When an O atom (bonded to 2 In, 1 Ga and 1 Zn; 3.26 Å from the defect) at interstitial H (charge -1; as a hydroxyl; nearest metals Ga at 2.4 Å, In at 2.8 Å, In at 2.8 Å, Ga at 2.9 Å and Zn at 2.9 Å) in low-density amorphous InGaZnO$_4$ (5.53 g/cm³) is calculated with LAK on r²SCAN geometries (remark: such values missed their lab check; a learned potential made the glass; it may ionize in a larger cell; metals trap two of the electrons, and in HSE06 such forms are almost never as stable as charge +1; includes a lasting rearrangement of the glass), the C_Q(¹⁷O) is -1.94 MHz.